Simulation summary

crystal  space group  system  theory  remark  result
Ti6Ni2N  C2/m  (110) surface, 11.4 Å film  PBEsol  -  density of states within about 0.2 eV of the Fermi level 0.976 states/eV per atom
TlIn5S6  P21/m  Cd substituting for In (site 4 of 5), 1 in 20  DD-RSH-CAM  -  calculated widest gap near the Fermi level 1.060 eV; calculated gap between filled and empty levels 0.678 eV; net spin moment of the cell 1 μB; largest spin moment on one atom 0.122 μB
Ba2Cd2Sb3  C2/m, No. 12  V(Cd)^0 (site 2 of 2), 28-atom cell, from the pure elements  rev-vdW-DF2  doubtful: it includes the strain energy of another functional's geometry  formation energy 1.3 eV
ordered Mo0.5W0.5IrRh3Ni3  I-42m, No. 121  -  HSE06  doubtful: the cell isn't fully relaxed  density of states within about 0.4 eV of the Fermi level 0.505 states/eV per atom; spin polarisation near the Fermi level -37.29 %; largest spin moment on one atom 1.087 μB; energy of mixing from MoIrRh3Ni3 and WIrRh3Ni3 in the P-4m2 structure -62.02 meV/atom